DFT results

| Compound | Space group | experiment | Functional | Remark | Result |
|---|---|---|---|---|---|
| CoP | Pnma | formation enthalpy -35 kcal/mol (298 K) | r²SCAN | - | ΔEf -0.51 eV/atom |
| Mo7O43P12 | P1 | - | r2SCAN+U | the magnetic order is undecided | total magnetic moment per atom 0.00 μ_B/atom |